Mn2B (I4/mcm) | r2SCAN meta-GGA (remark: without LO-TO splitting) | top optical phonon: 637 cm-1